DFT results

Compound & Space group & Functional & Polycrystalline transverse sound velocity [km s⁻¹] & θD from the mean sound velocity [K] \\
\hline
AlGa₂N₃ & Cmc2₁ & MACE-MPA-0 (machine-learned potential) & 4.507 & 661.9 \\
Li₆AsPO₈ & Pm & PBEsol & 3.720 & 570.6 \\
In3GaPSb3 & Pmm2 & PET-OMAD-S (machine-learned potential) & 2.014 & 214.2 \\
Cd₂HgZn₃Se₃Te₃ & P31m & PET-OMAD-S+D3(BJ) (machine-learned potential) & 1.522 & 170.0 \\
Zr₆FeTeS & P6̄ & MACE-MPA-0 (machine-learned potential) & 2.668 & 328.4 \\
Cu₃TaSeS₃ & R3m & PET-OMat-S+D3(BJ) (machine-learned potential) & 2.177 & 264.7 \\
Al₂GaN₃ & Cmc2₁ & MACE-MPA-0 (machine-learned potential) & 5.067 & 752.4 \\
Li₂TaNbO₆ & Amm2 & PBE & 2.168 & 299.2 \\
Cs₄TlIn₃I₈ & P3̄m1 & PBE & 1.012 & 90.92 \\
Ba2SrPt3Sb3 & R32 & PBE & 1.593 & 171.2 \\
Y₃LuNi₄Sb₄ & P4̄3m & PET-OMat-S (machine-learned potential) & 2.811 & 335.3 \\
Ga4SbP3 & P-43m & PET-MAD-S 1.6 (machine-learned potential) & 3.068 & 360.2 \\